Relaxed structures from a DFT study of these cases:
- an N vacancy with added H near the interface of h-BN on monolayer WSe2
- an N vacancy near the interface of h-BN on monolayer WSe2

They can include metastable forms and reference structures, such as a clean host or a free molecule. Learned potentials proposed many of the starting structures, and made any amorphous part.

A periodic cell (B84HN83Se32W16, charge +1, net moment 1 μB), relaxed in r2SCAN+rVV10:
216
Lattice="13.1978 0 0 0 11.4296 0 0 0 16.7688" pbc="T T T"
Se 0.673 2.463 1.556
Se 3.969 2.464 1.571
Se 7.258 2.462 1.56
Se 10.566 2.462 1.551
Se 2.32 5.322 1.565
Se 5.612 5.325 1.569
Se 8.909 5.323 1.558
Se 12.217 5.325 1.554
Se 0.674 8.18 1.565
Se 3.966 8.178 1.571
Se 7.262 8.18 1.568
Se 10.563 8.177 1.558
Se 2.32 11.037 1.568
Se 5.613 11.036 1.572
Se 8.911 11.032 1.56
Se 12.215 11.028 1.557
W 2.317 1.511 3.234
W 5.618 1.511 3.238
W 8.912 1.509 3.22
W 12.222 1.505 3.216
W 0.667 4.369 3.225
W 3.967 4.37 3.238
W 7.263 4.365 3.23
W 10.566 4.371 3.219
W 2.317 7.223 3.237
W 5.616 7.227 3.24
W 8.916 7.228 3.228
W 12.216 7.228 3.225
W 0.668 10.085 3.232
W 3.966 10.083 3.24
W 7.267 10.083 3.237
W 10.563 10.082 3.228
Se 0.661 2.463 4.895
Se 3.966 2.463 4.905
Se 7.272 2.462 4.902
Se 10.57 2.457 4.869
Se 2.31 5.318 4.904
Se 5.617 5.321 4.906
Se 8.914 5.322 4.889
Se 12.213 5.325 4.887
Se 0.664 8.179 4.9
Se 3.963 8.176 4.909
Se 7.271 8.178 4.905
Se 10.566 8.177 4.899
Se 2.313 11.039 4.905
Se 5.616 11.036 4.907
Se 8.918 11.041 4.899
Se 12.212 11.038 4.896
H 10.389 4.37 6.882
B 10.901 3.786 7.791
N 10.367 2.522 8.221
N 12.239 4.131 8.183
B 11.293 1.43 8.342
N 12.707 1.697 8.329
B 8.96 2.311 8.335
B 13.18 3.058 8.327
B 12.65 5.493 8.316
N 4.214 0.116 8.366
N 10.808 0.076 8.397
B 0.444 0.611 8.368
B 7.051 0.676 8.385
N 1.857 0.902 8.372
N 8.464 0.947 8.376
B 4.707 1.483 8.388
N 6.132 1.783 8.378
B 2.336 2.264 8.399
N 3.751 2.555 8.41
B 6.633 3.156 8.404
N 1.39 3.347 8.392
N 8.085 3.472 8.415
B 4.22 3.916 8.402
N 5.644 4.202 8.402
B 1.842 4.713 8.378
N 3.262 4.995 8.379
B 6.095 5.563 8.403
N 0.875 5.789 8.365
N 7.508 5.853 8.437
B 3.724 6.359 8.371
N 11.625 6.524 8.412
N 5.139 6.644 8.372
B 1.348 7.148 8.387
B 7.934 7.221 8.441
N 2.768 7.437 8.364
N 9.35 7.442 8.439
B 12.149 7.914 8.418
B 5.597 8.01 8.389
N 0.382 8.213 8.406
N 7.005 8.299 8.419
B 3.245 8.801 8.368
B 9.841 8.8 8.416
N 11.253 9.042 8.414
N 4.66 9.094 8.366
B 0.879 9.582 8.392
B 7.494 9.652 8.403
N 2.3 9.88 8.369
N 8.91 9.903 8.395
B 11.74 10.406 8.406
B 5.147 10.456 8.375
N 6.563 10.744 8.384
N 13.154 10.68 8.386
B 2.795 11.246 8.372
B 9.391 11.265 8.388
B 8.567 4.88 8.488
B 10.16 6.253 8.487
B 4.199 0.106 11.643
B 10.798 0.107 11.632
N 0.428 0.65 11.628
N 7.027 0.651 11.645
B 1.842 0.923 11.633
B 8.441 0.923 11.638
N 4.67 1.467 11.644
N 11.269 1.467 11.615
B 6.084 1.739 11.645
B 12.683 1.739 11.617
N 2.313 2.283 11.634
N 8.912 2.284 11.629
B 3.727 2.555 11.642
B 10.326 2.557 11.616
N 6.556 3.1 11.647
N 13.154 3.1 11.613
B 1.37 3.372 11.626
B 7.97 3.372 11.641
N 4.199 3.916 11.646
N 10.797 3.917 11.614
B 12.211 4.188 11.614
N 1.842 4.732 11.633
N 8.44 4.733 11.649
B 3.256 5.005 11.643
B 9.855 5.004 11.635
N 12.683 5.549 11.627
B 0.899 5.821 11.633
N 3.727 6.365 11.647
N 10.326 6.366 11.65
B 11.74 6.637 11.641
N 1.371 7.181 11.64
B 2.784 7.454 11.643
N 12.211 7.998 11.646
B 0.428 8.27 11.642
N 3.256 8.814 11.644
B 4.67 9.087 11.648
B 11.269 9.087 11.65
N 0.899 9.631 11.64
B 2.313 9.903 11.641
N 5.141 10.447 11.647
N 11.74 10.447 11.641
B 6.555 10.72 11.649
B 13.154 10.719 11.636
N 2.785 11.264 11.64
N 9.384 11.264 11.641
B 5.613 4.188 11.651
N 6.084 5.549 11.656
B 7.498 5.821 11.658
B 5.141 6.638 11.653
N 7.969 7.182 11.659
B 9.383 7.454 11.658
N 5.612 7.998 11.653
B 7.026 8.271 11.657
N 9.855 8.815 11.657
N 7.498 9.631 11.653
B 8.912 9.904 11.652
N 4.202 0.103 14.918
N 10.802 0.103 14.909
B 0.432 0.647 14.904
B 7.031 0.647 14.914
N 1.846 0.92 14.912
N 8.445 0.92 14.914
B 4.674 1.464 14.902
B 11.272 1.464 14.89
N 6.088 1.735 14.921
N 12.687 1.735 14.907
B 2.318 2.28 14.893
B 8.917 2.28 14.892
N 3.731 2.552 14.88
N 10.33 2.552 14.868
B 6.56 3.096 14.91
B 13.159 3.096 14.897
N 1.375 3.369 14.9
N 7.974 3.369 14.907
B 4.203 3.912 14.893
B 10.802 3.912 14.882
N 5.617 4.184 14.911
N 12.216 4.184 14.896
B 1.847 4.729 14.901
B 8.446 4.729 14.905
N 3.261 5.001 14.905
N 9.86 5.001 14.9
B 6.088 5.545 14.915
B 12.687 5.545 14.902
N 0.903 5.818 14.911
N 7.502 5.818 14.919
B 3.732 6.362 14.915
B 10.331 6.361 14.91
N 5.146 6.634 14.923
N 11.745 6.634 14.912
B 1.374 7.178 14.899
B 7.973 7.178 14.905
N 2.788 7.45 14.921
N 9.387 7.45 14.921
B 5.617 7.995 14.904
B 12.216 7.995 14.894
N 0.432 8.267 14.878
N 7.031 8.267 14.886
B 3.26 8.811 14.912
B 9.859 8.811 14.909
N 4.675 9.084 14.914
N 11.274 9.084 14.906
B 0.904 9.627 14.889
B 7.503 9.627 14.896
N 2.318 9.899 14.908
N 8.917 9.899 14.908
B 5.146 10.444 14.911
B 11.745 10.444 14.901
N 6.561 10.716 14.91
N 13.159 10.716 14.899
B 2.789 11.26 14.909
B 9.388 11.26 14.907

A periodic cell (B84HN83Se32W16, charge +1, net moment 1 μB), relaxed in r2SCAN+rVV10:
216
Lattice="13.1978 0 0 0 11.4296 0 0 0 16.7688" pbc="T T T"
Se 0.914 1.947 1.569
Se 4.219 1.943 1.566
Se 7.519 1.948 1.566
Se 10.82 1.946 1.578
Se 2.563 4.798 1.57
Se 5.868 4.805 1.564
Se 9.166 4.797 1.573
Se 12.467 4.806 1.574
Se 0.917 7.658 1.569
Se 4.216 7.659 1.56
Se 7.523 7.659 1.567
Se 10.817 7.659 1.571
Se 2.566 10.521 1.566
Se 5.864 10.516 1.563
Se 9.168 10.523 1.566
Se 12.465 10.518 1.568
W 2.566 0.996 3.235
W 5.873 0.993 3.232
W 9.166 0.993 3.239
W 12.469 0.99 3.242
W 0.915 3.848 3.241
W 4.221 3.848 3.232
W 7.513 3.85 3.236
W 10.822 3.854 3.243
W 2.57 6.709 3.233
W 5.868 6.711 3.23
W 9.169 6.701 3.238
W 12.468 6.707 3.241
W 0.92 9.564 3.235
W 4.216 9.561 3.23
W 7.517 9.567 3.231
W 10.817 9.569 3.234
Se 0.919 1.945 4.91
Se 4.221 1.944 4.899
Se 7.515 1.946 4.905
Se 10.817 1.945 4.909
Se 2.569 4.801 4.901
Se 5.865 4.808 4.899
Se 9.165 4.798 4.908
Se 12.468 4.805 4.915
Se 0.923 7.66 4.903
Se 4.218 7.661 4.901
Se 7.517 7.662 4.898
Se 10.814 7.665 4.901
Se 2.57 10.519 4.9
Se 5.863 10.514 4.898
Se 9.165 10.518 4.903
Se 12.465 10.512 4.905
B 8.44 5.098 8.136
B 10.025 6.465 8.14
N 7.962 3.682 8.222
N 7.379 6.064 8.218
N 11.497 6.729 8.229
B 7.806 7.432 8.25
N 9.221 7.655 8.216
B 2.67 0.022 8.332
B 9.266 0.044 8.328
N 4.089 0.322 8.315
N 10.684 0.281 8.299
B 0.319 0.817 8.341
B 6.926 0.885 8.313
N 1.732 1.107 8.324
N 8.34 1.156 8.315
B 4.583 1.69 8.314
N 6.008 1.991 8.293
B 2.211 2.47 8.314
B 8.834 2.521 8.349
N 3.626 2.762 8.319
B 6.51 3.365 8.275
N 1.264 3.552 8.298
B 4.095 4.124 8.331
N 5.518 4.41 8.309
B 1.715 4.919 8.323
N 3.135 5.202 8.339
B 5.967 5.771 8.294
N 0.747 5.994 8.307
B 3.597 6.566 8.329
N 5.013 6.851 8.319
B 1.221 7.354 8.307
N 2.641 7.644 8.311
B 12.021 8.118 8.266
B 5.47 8.217 8.321
N 0.254 8.419 8.306
N 6.878 8.508 8.315
B 3.118 9.008 8.327
B 9.714 9.01 8.28
N 11.126 9.249 8.262
N 4.532 9.301 8.317
B 0.753 9.788 8.335
B 7.368 9.862 8.338
N 2.174 10.086 8.344
N 8.784 10.113 8.336
B 11.615 10.612 8.301
B 5.022 10.663 8.326
N 13.028 10.887 8.334
N 6.437 10.953 8.336
B 11.169 1.634 8.368
N 12.582 1.903 8.361
B 13.055 3.264 8.37
B 12.521 5.7 8.355
N 10.242 2.724 8.492
N 12.113 4.338 8.504
B 10.768 4.004 8.864
H 10.184 4.674 9.643
B 4.153 0.226 11.597
N 0.382 0.769 11.647
N 6.982 0.771 11.62
B 1.796 1.042 11.624
N 4.625 1.587 11.599
B 6.039 1.859 11.617
N 2.267 2.402 11.624
B 3.681 2.675 11.607
N 6.512 3.22 11.637
N 4.153 4.035 11.605
B 5.568 4.308 11.619
N 1.795 4.851 11.643
B 3.209 5.124 11.613
N 6.04 5.668 11.619
N 3.681 6.484 11.601
B 5.096 6.756 11.602
N 1.323 7.299 11.621
N 7.924 7.3 11.639
B 2.738 7.572 11.603
N 5.567 8.117 11.597
N 12.164 8.115 11.642
B 0.381 8.388 11.622
B 6.981 8.389 11.61
N 3.209 8.933 11.594
N 9.809 8.932 11.627
B 4.624 9.206 11.593
B 11.222 9.204 11.631
N 0.852 9.749 11.608
N 7.452 9.75 11.605
B 2.267 10.022 11.6
B 8.867 10.022 11.621
N 5.096 10.567 11.593
N 11.694 10.566 11.63
B 6.51 10.839 11.604
B 13.108 10.838 11.628
N 2.738 11.383 11.601
N 9.338 11.383 11.644
B 10.752 0.225 11.666
B 8.396 1.043 11.661
N 11.223 1.585 11.731
B 12.637 1.857 11.708
N 8.868 2.403 11.729
N 13.109 3.217 11.731
B 1.324 3.49 11.664
B 7.925 3.491 11.706
N 8.397 4.852 11.74
N 12.636 5.666 11.73
B 0.851 5.939 11.662
B 7.454 5.939 11.663
N 10.28 6.482 11.74
B 11.693 6.755 11.707
B 9.338 7.57 11.666
B 10.282 2.674 11.801
B 12.166 4.305 11.801
B 9.812 5.12 11.808
N 10.755 4.03 11.905
N 4.158 0.222 14.895
N 10.757 0.221 14.946
B 0.387 0.766 14.918
B 6.986 0.766 14.906
N 1.802 1.038 14.913
N 8.4 1.037 14.936
B 4.629 1.583 14.895
N 6.043 1.854 14.914
B 2.273 2.399 14.913
N 3.686 2.672 14.891
B 6.514 3.215 14.917
B 13.114 3.215 14.948
N 1.33 3.488 14.942
B 4.158 4.032 14.881
B 10.757 4.032 14.948
N 5.572 4.303 14.888
N 12.171 4.303 14.949
B 1.802 4.848 14.92
B 8.401 4.849 14.948
N 3.216 5.121 14.888
B 6.043 5.664 14.904
B 12.643 5.664 14.944
N 0.859 5.937 14.938
N 7.457 5.937 14.939
B 3.687 6.481 14.892
B 10.286 6.481 14.949
N 5.101 6.753 14.9
B 1.33 7.298 14.909
B 7.928 7.298 14.922
N 2.744 7.569 14.901
N 9.342 7.569 14.943
B 5.572 8.114 14.893
B 12.171 8.114 14.928
N 0.387 8.386 14.901
N 6.986 8.386 14.893
B 3.215 8.93 14.884
B 9.814 8.93 14.922
N 4.629 9.203 14.895
N 11.228 9.202 14.935
B 0.859 9.747 14.882
B 7.457 9.747 14.883
N 2.272 10.018 14.87
N 8.871 10.018 14.895
B 5.101 10.563 14.885
B 11.7 10.563 14.922
N 6.516 10.835 14.88
N 13.114 10.835 14.898
B 2.744 11.378 14.886
B 9.343 11.378 14.922
B 11.228 1.582 14.952
N 12.642 1.854 14.955
B 8.871 2.399 14.952
N 10.285 2.671 14.961
N 7.928 3.488 14.957
N 9.815 5.121 14.954
N 11.7 6.753 14.953

A periodic cell (B84HN83Se32W16, charge +1, net moment 1 μB), relaxed in r2SCAN+rVV10:
216
Lattice="13.1978 0 0 0 11.4296 0 0 0 16.7688" pbc="T T T"
Se 1.615 1.972 1.577
Se 4.916 1.966 1.577
Se 8.217 1.975 1.585
Se 11.513 1.971 1.585
Se 3.269 4.826 1.577
Se 6.571 4.827 1.583
Se 9.87 4.829 1.594
Se 13.162 4.826 1.584
Se 1.613 7.681 1.581
Se 4.918 7.687 1.581
Se 8.218 7.682 1.589
Se 11.512 7.687 1.59
Se 3.267 10.539 1.576
Se 6.572 10.539 1.582
Se 9.867 10.54 1.585
Se 13.166 10.539 1.583
W 3.266 1.016 3.242
W 6.566 1.017 3.245
W 9.866 1.016 3.249
W 13.168 1.016 3.246
W 1.62 3.875 3.244
W 4.917 3.871 3.242
W 3.268 6.732 3.244
W 6.566 6.733 3.25
W 1.62 9.587 3.245
W 4.918 9.591 3.244
W 8.218 3.877 3.255
W 11.518 3.873 3.256
W 9.867 6.734 3.26
W 13.165 6.732 3.25
W 8.219 9.589 3.252
W 11.518 9.591 3.253
Se 1.619 1.972 4.907
Se 4.912 1.967 4.907
Se 8.213 1.968 4.91
Se 11.517 1.963 4.911
Se 3.271 4.825 4.906
Se 6.559 4.825 4.909
Se 9.867 4.827 4.926
Se 13.173 4.826 4.913
Se 1.619 7.684 4.91
Se 4.913 7.689 4.909
Se 8.212 7.686 4.92
Se 11.52 7.688 4.921
Se 3.267 10.542 4.909
Se 6.566 10.542 4.911
Se 9.866 10.541 4.916
Se 13.173 10.541 4.911
N 7.688 3.452 8.248
B 10.531 3.942 8.165
B 8.088 4.779 8.17
N 8.152 1.014 8.346
B 10.993 1.56 8.317
N 12.393 1.859 8.335
B 2.022 2.397 8.345
B 8.614 2.351 8.273
N 3.439 2.666 8.345
N 10.022 2.652 8.25
B 6.25 3.189 8.312
B 12.859 3.215 8.304
N 1.069 3.49 8.327
B 3.91 4.024 8.345
N 5.337 4.292 8.314
N 11.879 4.325 8.256
B 1.555 4.847 8.345
B 5.813 5.646 8.311
N 7.271 5.915 8.271
B 5.339 8.099 8.346
N 4.395 9.186 8.348
B 9.103 11.363 8.35
N 3.916 0.211 8.361
N 10.515 0.216 8.35
B 6.734 0.743 8.372
B 0.149 0.765 8.366
N 1.558 1.036 8.363
B 4.377 1.571 8.357
N 5.797 1.837 8.36
N 2.971 5.113 8.37
B 12.396 5.681 8.37
N 0.608 5.934 8.351
B 3.453 6.469 8.367
N 4.879 6.733 8.351
B 1.095 7.296 8.361
B 7.711 7.296 8.379
N 2.511 7.558 8.368
B 11.946 8.13 8.396
N 0.155 8.388 8.353
N 6.758 8.365 8.357
B 2.979 8.92 8.353
B 9.585 8.94 8.399
N 10.995 9.207 8.39
B 0.625 9.749 8.362
B 7.219 9.733 8.376
N 2.037 10.012 8.351
N 8.633 10.009 8.358
B 4.857 10.549 8.369
B 11.468 10.564 8.375
N 6.273 10.817 8.395
N 12.876 10.838 8.386
B 2.502 11.373 8.358
N 11.468 6.767 8.49
N 9.116 7.574 8.493
B 10.087 6.571 8.735
H 9.728 5.515 9.24
B 3.937 0.264 11.627
B 10.536 0.264 11.638
N 0.166 0.809 11.624
N 6.765 0.809 11.62
B 1.581 1.081 11.626
B 8.178 1.08 11.627
N 4.409 1.625 11.617
N 11.007 1.626 11.62
B 5.822 1.897 11.62
B 12.422 1.897 11.629
N 2.052 2.442 11.618
N 8.651 2.442 11.616
B 3.466 2.714 11.62
B 10.065 2.713 11.635
N 6.295 3.258 11.612
N 12.892 3.259 11.625
B 1.11 3.531 11.628
B 7.708 3.53 11.632
N 3.938 4.075 11.614
B 5.351 4.347 11.622
N 1.58 4.891 11.627
N 8.181 4.891 11.65
B 2.995 5.163 11.626
N 5.824 5.707 11.625
N 3.466 6.524 11.624
B 4.879 6.796 11.632
N 1.109 7.34 11.645
B 2.523 7.613 11.636
N 5.351 8.156 11.634
N 2.994 8.973 11.63
B 4.408 9.245 11.634
N 0.638 9.79 11.64
N 7.236 9.789 11.645
B 2.052 10.062 11.635
N 4.88 10.606 11.628
N 11.478 10.606 11.647
B 6.293 10.877 11.635
B 12.893 10.878 11.642
N 2.523 11.422 11.625
N 9.122 11.422 11.633
N 10.535 4.075 11.651
B 11.951 4.347 11.657
B 9.594 5.164 11.693
N 12.421 5.708 11.668
B 0.639 5.98 11.651
B 7.236 5.98 11.657
N 10.066 6.526 11.724
B 11.481 6.798 11.705
N 7.708 7.34 11.669
B 9.121 7.615 11.706
N 11.95 8.157 11.682
B 0.167 8.43 11.66
B 6.764 8.429 11.655
N 9.593 8.974 11.681
B 11.008 9.246 11.678
B 8.65 10.062 11.658
N 3.943 0.262 14.901
N 10.542 0.262 14.915
B 0.172 0.805 14.888
B 6.771 0.805 14.886
N 1.586 1.077 14.888
N 8.185 1.077 14.895
B 4.415 1.622 14.898
B 11.014 1.622 14.911
N 5.829 1.894 14.888
N 12.428 1.894 14.896
B 2.057 2.438 14.902
B 8.656 2.438 14.912
N 3.471 2.71 14.902
N 10.07 2.71 14.916
B 6.299 3.254 14.907
B 12.899 3.254 14.913
N 1.115 3.527 14.912
N 7.714 3.527 14.916
B 3.942 4.071 14.894
B 10.541 4.071 14.913
N 5.356 4.343 14.905
N 11.955 4.343 14.92
B 1.587 4.888 14.902
B 8.185 4.888 14.913
N 3 5.16 14.874
N 9.599 5.16 14.896
B 5.828 5.704 14.908
B 12.427 5.704 14.921
N 0.644 5.976 14.917
N 7.242 5.976 14.918
B 3.471 6.52 14.887
B 10.071 6.52 14.911
N 4.886 6.791 14.894
N 11.485 6.791 14.916
B 1.115 7.337 14.915
B 7.714 7.337 14.922
N 2.53 7.609 14.898
N 9.129 7.609 14.918
B 5.357 8.152 14.912
B 11.956 8.153 14.928
N 0.172 8.425 14.924
N 6.771 8.425 14.922
B 3 8.969 14.911
B 9.599 8.97 14.931
N 4.414 9.242 14.914
N 11.013 9.242 14.934
B 0.643 9.786 14.907
B 7.241 9.786 14.91
N 2.057 10.058 14.91
N 8.656 10.058 14.923
B 4.886 10.603 14.9
B 11.485 10.603 14.913
N 6.299 10.875 14.879
N 12.898 10.875 14.884
B 2.529 11.418 14.901
B 9.128 11.419 14.914

A periodic cell (B84HN83Se32W16), relaxed in r2SCAN+rVV10:
216
Lattice="13.1978 0 0 0 11.4296 0 0 0 16.7688" pbc="T T T"
Se 0.183 0.532 1.565
Se 3.484 0.528 1.571
Se 6.781 0.535 1.576
Se 10.077 0.529 1.571
Se 1.841 3.385 1.568
Se 5.136 3.389 1.577
Se 8.434 3.386 1.579
Se 11.73 3.387 1.569
Se 0.181 6.24 1.569
Se 3.486 6.247 1.574
Se 6.779 6.241 1.581
Se 10.077 6.247 1.576
Se 1.837 9.101 1.567
Se 5.139 9.1 1.575
Se 8.431 9.101 1.574
Se 11.733 9.098 1.568
W 0.187 2.436 3.229
W 3.486 2.432 3.238
W 6.785 2.437 3.244
W 10.084 2.433 3.239
W 1.835 5.291 3.234
W 5.132 5.292 3.245
W 8.432 5.291 3.244
W 11.73 5.292 3.236
W 0.187 8.148 3.231
W 6.785 8.147 3.243
W 3.485 8.151 3.237
W 10.083 8.151 3.237
W 1.832 11.006 3.232
W 5.134 11.006 3.238
W 8.43 11.006 3.238
W 11.733 11.007 3.231
Se 0.182 0.534 4.894
Se 3.479 0.526 4.9
Se 6.781 0.531 4.904
Se 10.082 0.525 4.899
Se 1.834 3.384 4.898
Se 5.132 3.385 4.908
Se 8.436 3.385 4.911
Se 11.737 3.385 4.896
Se 0.183 6.243 4.896
Se 3.478 6.249 4.904
Se 6.782 6.243 4.912
Se 10.081 6.247 4.903
Se 1.833 9.103 4.899
Se 5.134 9.1 4.904
Se 8.434 9.103 4.904
Se 11.737 9.101 4.895
B 11.012 4.681 8.132
B 10.619 6.762 8.124
N 10.523 3.264 8.218
N 12.441 4.796 8.223
N 11.985 7.197 8.213
N 9.642 7.889 8.217
B 3 0.406 8.337
B 9.608 0.394 8.287
N 4.419 0.668 8.346
N 11.01 0.72 8.293
B 0.63 1.234 8.313
B 7.257 1.214 8.321
N 2.049 1.496 8.325
N 8.673 1.498 8.303
B 4.885 2.028 8.328
B 11.462 2.116 8.258
N 6.3 2.294 8.308
N 12.886 2.337 8.273
B 2.524 2.855 8.342
B 9.126 2.885 8.343
N 3.939 3.118 8.342
B 0.17 3.689 8.289
B 12.951 6.138 8.25
N 1.148 6.404 8.329
B 3.951 6.935 8.34
N 5.363 7.202 8.326
B 1.605 7.767 8.328
N 3.015 8.031 8.332
B 5.849 8.557 8.345
B 12.434 8.571 8.284
N 0.649 8.847 8.322
N 7.272 8.811 8.327
B 10.087 9.309 8.26
B 3.487 9.39 8.344
N 11.485 9.653 8.296
B 1.115 10.21 8.333
B 7.734 10.177 8.312
N 9.152 10.433 8.282
N 2.533 10.476 8.335
B 11.945 11.037 8.313
N 0.164 11.299 8.335
N 6.792 11.275 8.343
B 6.758 3.656 8.371
N 1.586 3.95 8.353
B 4.412 4.477 8.36
N 5.819 4.745 8.375
B 2.073 5.305 8.356
N 3.48 5.573 8.369
B 6.294 6.105 8.378
B 8.207 7.698 8.351
N 4.904 9.652 8.364
B 5.373 11.012 8.355
N 8.159 3.93 8.495
N 7.7 6.367 8.496
B 8.55 5.265 8.857
H 9.402 5.422 9.661
N 2.885 0.39 11.6
N 9.484 0.39 11.622
B 4.3 0.662 11.614
B 10.897 0.663 11.614
N 0.527 1.207 11.592
N 7.128 1.206 11.649
B 1.942 1.479 11.598
N 4.771 2.023 11.632
N 11.368 2.024 11.63
B 12.782 2.296 11.612
N 2.413 2.839 11.608
B 3.828 3.111 11.631
N 0.055 3.656 11.618
B 1.47 3.928 11.611
N 1.942 5.288 11.613
B 3.357 5.56 11.634
N 12.782 6.104 11.637
B 0.999 6.377 11.614
N 3.828 6.921 11.635
N 1.471 7.737 11.603
B 2.886 8.009 11.613
N 12.311 8.552 11.611
B 0.527 8.825 11.598
N 3.357 9.37 11.608
N 9.955 9.368 11.634
B 4.772 9.642 11.624
B 11.368 9.642 11.611
N 0.999 10.186 11.59
N 7.599 10.185 11.635
B 2.414 10.459 11.598
B 9.013 10.458 11.627
N 5.243 11.003 11.619
N 11.84 11.003 11.593
B 0.056 11.275 11.59
B 6.657 11.275 11.63
B 8.541 1.48 11.663
B 6.185 2.295 11.669
N 9.012 2.84 11.728
B 10.425 3.112 11.703
N 6.655 3.655 11.734
N 4.299 4.472 11.655
N 10.896 4.473 11.737
B 5.712 4.744 11.713
B 12.309 4.744 11.662
N 6.184 6.104 11.736
N 10.426 6.919 11.735
B 5.243 7.192 11.673
B 11.838 7.192 11.659
N 8.07 7.736 11.732
B 9.484 8.008 11.704
N 5.714 8.553 11.654
B 7.128 8.824 11.67
B 8.069 3.928 11.801
B 9.951 5.559 11.805
B 7.598 6.375 11.804
N 8.536 5.287 11.907
B 2.887 0.385 14.886
B 9.486 0.385 14.918
N 4.301 0.657 14.883
N 10.9 0.657 14.891
B 0.529 1.201 14.885
B 7.128 1.2 14.926
N 1.943 1.474 14.891
N 8.542 1.473 14.939
B 4.771 2.017 14.913
B 11.37 2.017 14.914
N 6.186 2.289 14.94
N 12.785 2.29 14.907
B 2.414 2.834 14.892
B 9.013 2.834 14.944
N 3.828 3.106 14.912
N 10.427 3.106 14.943
B 0.058 3.651 14.905
B 6.657 3.651 14.949
N 1.472 3.923 14.877
N 8.07 3.923 14.945
B 4.3 4.467 14.92
B 10.899 4.467 14.941
N 12.314 4.739 14.929
B 1.944 5.283 14.881
B 8.542 5.283 14.946
N 3.358 5.555 14.891
N 9.957 5.554 14.944
B 12.785 6.1 14.916
N 1.002 6.372 14.887
B 3.829 6.915 14.912
B 10.428 6.915 14.944
N 5.242 7.189 14.939
N 11.842 7.188 14.931
B 1.472 7.733 14.895
N 2.886 8.005 14.904
B 5.713 8.55 14.922
B 12.312 8.549 14.901
N 0.529 8.821 14.893
N 7.127 8.821 14.939
B 3.357 9.366 14.893
B 9.957 9.366 14.92
N 4.771 9.638 14.885
N 11.37 9.638 14.882
B 1 10.182 14.88
B 7.599 10.182 14.921
N 2.415 10.454 14.888
N 9.014 10.454 14.924
B 5.243 10.998 14.885
B 11.842 10.998 14.873
N 0.058 11.27 14.863
N 6.657 11.269 14.897
N 5.714 4.74 14.952
B 6.186 6.1 14.952
N 7.6 6.372 14.955
B 8.071 7.733 14.952
N 9.486 8.005 14.952
